Calculated properties

Crystal, System, Method, Remark, Result
a-InGaZnO₄ (cooling rate 270 K/ps), "O atom (bonded to 2 In and 1 Zn; 2.97 Å from the defect) at an O vacancy (charge +2; the missing O was bonded to 2 In and 2 Zn; nearest metals In at 2.2 Å, In at 2.4 Å, Zn at 2.7 Å, Zn at 2.9 Å and Zn at 3.1 Å)", DFT (r2SCAN), such values missed their lab check; a learned potential made the glass, ¹⁷O NMR quadrupolar coupling parameter C_Q 4.19 MHz; electric field gradient asymmetry parameter 0.53
In₂O₃ (amorphous), "O atom (bonded to 4 In; 3.65 Å from the defect) at an O vacancy (charge +2; the missing O was bonded to 3 In; nearest metals In at 2.1 Å, In at 2.1 Å, In at 2.3 Å, In at 3.5 Å and In at 3.6 Å)", HSE06 on r2SCAN geometries, such values missed their lab check; a learned potential made the glass; includes a lasting rearrangement of the glass, ¹⁷O NMR quadrupolar coupling parameter C_Q -2.15 MHz
amorphous In-Ga-Zn-O (In:Ga:Zn = 2:1:1), "O atom (bonded to 3 In and 1 Zn; 3.69 Å from the defect) at an O vacancy holding one H (charge +1; as H on metal; the missing O was bonded to 1 In and 2 Ga; nearest metals In at 1.9 Å, Ga at 2.4 Å, Ga at 2.7 Å, Zn at 3.2 Å and Zn at 3.3 Å)", DFT (r2SCAN), "such values missed their lab check; a learned potential made the glass; the sign means little, as η is near 1", ¹⁷O NMR quadrupolar coupling parameter C_Q -2.72 MHz; electric field gradient asymmetry parameter 1